[r²SCAN+rVV10] Nb2O5(110) covered by Pt(001): spacing = 2.10 Å
[r²SCAN+rVV10] Ag(111) on GaN(10−10) (wurtzite structure): spacing = 2.31 Å
[r²SCAN+rVV10] TiN(001) on In2O3(01−12) (corundum structure): spacing = 1.93 Å
[r²SCAN+rVV10] Al(001) on WC-ended W2C(110) (ζ-Fe2N structure): spacing = 1.41 Å
[r²SCAN+rVV10] tetragonal zirconia-type HfO2(101) covered by CoAl(110): spacing = 1.46 Å
[r²SCAN+rVV10] WSi2(110) covered by Rh(111): spacing = 1.98 Å
[r²SCAN+rVV10] B-terminated NbB2(0001) covered by Rh(001): spacing = 1.63 Å
[r²SCAN+rVV10] AlN(11−20) covered by Au(111): spacing = 2.17 Å